DFT results

We ran r²SCAN on orthorhombic Rh2InSi in Pmmn and found that its Vzz(Si) is 2.40 ×10²¹ V/m² and its electric field gradient asymmetry η at the silicon nucleus is 0.42.